{"formula": "bare W(110) slab", "case": "MoF6 adsorbed on a full inhibitor layer of 3-hexyne (bound by hexyne → C6H9* + ½ H2; 3.4 per nm²), less one molecule per cell,, in-plane cell area 1.48 nm²", "xc": "r2SCAN+rVV10", "shortest distance from the molecule's F to the surface's W [Å]": 2.06, "height of the precursor's Mo above the undisturbed layer's top heavy atom [Å]": -0.7, "net Bader charge of the adsorbed molecule [e]": -1.63}